DFT results

the gas-phase reaction Se(OEt)2 + H2O → Se(OH)(OEt) + EtOH by ωB97M(2)//PBE0-D3(BJ) (remark: not checked against measurements) => 298 K reaction enthalpy 17.8 kJ/mol
gas-phase ligand exchange Pt(CH3)2(cod) + Si2H6 → PtH(CH3)(cod) + CH3SiH2SiH3, cod: 1,5-cyclooctadiene by PBE0-D3(BJ)//ωB97X-D3(BJ) (remark: not checked against measurements) => ΔH_r(T = 298 K) -35.9 kJ/mol
gas-phase reaction Hf(N(CH3)2)3Cp + Si(NH2)4 → Hf(NHSi(NH2)3)(N(CH3)2)2Cp + HN(CH3)2, second reactant: a molecular model of an amino group; surface modeled: silicon nitride by PBE0-D3(BJ)//ωB97X-D3(BJ) (remark: not checked against measurements; the new group bends back onto the metal, which a surface may not allow) => ΔH_r(T = 298 K) -19.9 kJ/mol
gas-phase reaction Te(NiPr2)2 → Te(NHiPr)(NiPr2) + propene by ωB97M-V//PBE0-D3(BJ) (remark: not checked against measurements) => 298 K reaction enthalpy 62.9 kJ/mol, ΔG_r at 298 K and 1 bar 5 kJ/mol, ΔG_r at 500 K and 1 bar -36 kJ/mol, ΔG_r at 700 K and 1 bar -76 kJ/mol
the gas-phase reaction Al(Me-amd)(C2H5)2 → Al(Me-amd)(C2H5) + C2H5, Me-amd: N,N'-dimethylacetamidinate by optB88-vdW//PBE0-D3(BJ) (remark: not checked against measurements) => ΔH_r(T = 298 K) 311.3 kJ/mol
gas-phase reaction Pt(MeCp)Me3 + H2 → PtHMe3 + MeCpH by PBE0-D3(BJ) (remark: not checked against measurements; a species has a lower, rearranged form) => 298 K reaction enthalpy 160.2 kJ/mol, ΔrS(298 K, 1 bar) 77 J/(mol K)
gas-phase reaction TeH(nPr) → TeH2 + propene by ωB97M-V//PBE0-D3(BJ) in PySCF (remark: not checked against measurements) => 298 K reaction enthalpy 81.8 kJ/mol
the gas-phase reaction Hf(N(CH3)2)4 + SiH3NHSiH3 → Hf(N(SiH3)2)(N(CH3)2)3 + HN(CH3)2, second reactant: a molecular model of an imide bridge; surface modeled: silicon nitride by ωB97M-V//ωB97X-D3(BJ) (remark: not checked against measurements) => ΔH_r(T = 298 K) -32.5 kJ/mol, molar Gibbs energy change on reaction at 100 °C and a pressure of 1 bar -26.4 kJ/mol, molar Gibbs energy change on reaction at 200 °C and a pressure of 1 bar -25.5 kJ/mol, molar Gibbs energy change on reaction at 300 °C and a pressure of 1 bar -24.7 kJ/mol, molar Gibbs energy change on reaction at 400 °C and a pressure of 1 bar -24.0 kJ/mol
gas-phase reaction RuCpEt(CO)2 + HF → RuCpF(CO)2 + C2H6 by ωB97M-V//PBE0-D3(BJ) (remark: not checked against measurements) => 298 K reaction enthalpy -16.4 kJ/mol, ΔG_r at 298 K and 1 bar -20 kJ/mol, ΔG_r at 500 K and 1 bar -23 kJ/mol, ΔG_r at 700 K and 1 bar -26 kJ/mol
AlCl3 + Si2H6 → Al(SiH3)Cl2 + SiH3Cl (silylation, gas phase) by ωB97M-V//ωB97X-D3(BJ) (remark: not checked against measurements) => ΔH_r(T = 298 K) 51.9 kJ/mol, molar Gibbs energy change on reaction at 100 °C and a pressure of 1 bar 43.9 kJ/mol, molar Gibbs energy change on reaction at 200 °C and a pressure of 1 bar 42.4 kJ/mol, molar Gibbs energy change on reaction at 300 °C and a pressure of 1 bar 41.0 kJ/mol, molar Gibbs energy change on reaction at 400 °C and a pressure of 1 bar 39.7 kJ/mol
the gas-phase reaction C2H2 → CHC + H by optB88-vdW//PBE0-D3(BJ) => ΔH_r(T = 298 K) 557.5 kJ/mol
gas-phase protolysis ZnCl2 + HN(CH3)2 → Zn(N(CH3)2)Cl + HCl by r²SCAN-D4//ωB97X-D3(BJ) => ΔH_r(T = 298 K) 111.0 kJ/mol
gas-phase reaction La(iPr)3 → LaH(iPr)2 + propene by ωB97M(2)//PBE0-D3(BJ) (remark: not checked against measurements) => 298 K reaction enthalpy 111.7 kJ/mol
homogeneous gas reaction WCl5 + SiH3 → WCl4 + SiH3Cl (abstraction route) by r²SCAN-D4//ωB97X-D3(BJ) (remark: the same calculation in ωB97M-V missed its lab check on transition metals' reaction enthalpies; strong spin-orbit coupling is left out) => ΔH_r(T = 298 K) -172.6 kJ/mol
gas-phase oxidative addition Ru(cymene) + NH3 → RuH(cymene)(NH2), cymene: p-cymene by PW6B95-D3(BJ)//ωB97X-D3(BJ) (ωB97X-V for some structures) (remark: the same calculation in ωB97M-V missed its lab check on transition metals' reaction enthalpies) => ΔH_r(T = 298 K) -164.6 kJ/mol
gas-phase reaction HfI4 + SiH(OSiH3)3 → HfHI3 + SiI(OSiH3)3, second reactant: a molecular model of a hydride; surface modeled: silica by r²SCAN-D4//ωB97X-D3(BJ) (remark: not checked against measurements) => ΔH_r(T = 298 K) 107.2 kJ/mol
the gas-phase insertion In(CH3)3 + SiH2 → In(SiH2CH3)(CH3)2 by PBE0-D3(BJ)//ωB97X-D3(BJ) => ΔH_r(T = 298 K) -285.7 kJ/mol
abstraction BCl3(g) + H(g) → BCl2(g) + HCl(g) by r²SCAN-D4//ωB97X-D3(BJ) => ΔH_r(T = 298 K) 55.7 kJ/mol
gas-phase reaction SiCl3(NHiPr) → SiCl3(NH2) + propene by r²SCAN-D4//PBE0-D3(BJ) (remark: not checked against measurements) => 298 K reaction enthalpy 74.2 kJ/mol
the gas-phase reaction HfCp2Cl2 + Si(OH)(NH2)3 → Hf(OSi(NH2)3)Cp2Cl + HCl, second reactant: a molecular model of a silanol on nitride; surface modeled: silicon nitride by PBE0-D3(BJ)//ωB97X-D3(BJ) (remark: not checked against measurements) => ΔH_r(T = 298 K) 11.6 kJ/mol
gas-phase reaction Ti(NEt2)4 + H2 → TiH(NEt2)3 + HNEt2 by r²SCAN-D4//PBE0-D3(BJ) (remark: not checked against measurements) => 298 K reaction enthalpy 80.0 kJ/mol
gas-phase reaction MoOCl4 + HF → MoOFCl3 + HCl by ωB97M(2)//PBE0-D3(BJ) (remark: not checked against measurements) => 298 K reaction enthalpy -10.6 kJ/mol
PtCl2(CO)2 + SiH4 → Pt(SiH3)Cl(CO)2 + HCl (silylation, gas phase) by PBE0-D3(BJ)//ωB97X-D3(BJ) (remark: not checked against measurements) => ΔH_r(T = 298 K) -23.6 kJ/mol
gas-phase abstraction Si(CH3)3(N(CH3)2) + OH → Si(CH3)3(N(CH2)(CH3)) + H2O by PW6B95-D3(BJ)//ωB97X-D3(BJ) => ΔH_r(T = 298 K) -114.8 kJ/mol
gas-phase reaction SnH3(OH) → SnH2 + H2O by r²SCAN-D4//PBE0-D3(BJ) (remark: not checked against measurements) => 298 K reaction enthalpy 101.9 kJ/mol
gas-phase reaction Co(iPr-amd)2 → Co(iPr-amd)(CH3) + CH3CH(CH3)NC(CH3)NCHCH3, iPr-amd: N,N'-diisopropylacetamidinate by RPBE//PBE0-D3(BJ) (remark: not checked against measurements) => ΔH_r(T = 298 K) 157.2 kJ/mol
gas-phase reaction RuCp2 → Ru(cyclo[CCHCHCHCH])Cp + H by ωB97M-V//PBE0-D3(BJ) (remark: not checked against measurements) => ΔH_r(T = 298 K) 489.8 kJ/mol
gas-phase reaction Hf(CH3O)3Cp + cyclo[NHSiH2NHSiH2] → Hf(cyclo[NSiH2NHSiH2])(CH3O)3 + CpH, second reactant: a molecular model of a silazane ring of two Si; surface modeled: silicon nitride by r²SCAN-D4//ωB97X-D3(BJ) (remark: not checked against measurements; a structure keeps a stray imaginary mode) => ΔH_r(T = 298 K) 48.1 kJ/mol
gas-phase reaction MoO3 → MoO2 + O by CCSD(T)//PBE0-D3(BJ) (remark: not checked against measurements; a large T1 diagnostic) => ΔH_r(T = 298 K) 571.8 kJ/mol
gas-phase reaction AlMe2Cl + HF → AlMe2F + HCl by PBE0-D3(BJ) => 298 K reaction enthalpy -16.4 kJ/mol, ΔrS(298 K, 1 bar) 8 J/(mol K)
gas-phase reaction Sr(NEt2)2 → SrH(NEt2) + EtN=CHMe by CCSD(T)//PBE0-D3(BJ) (remark: not checked against measurements) => 298 K reaction enthalpy 162.1 kJ/mol
gas-phase reaction BCl2(OiPr) → BHCl2 + Me2CO by CCSD(T)//PBE0-D3(BJ) (remark: not checked against measurements) => 298 K reaction enthalpy 189.4 kJ/mol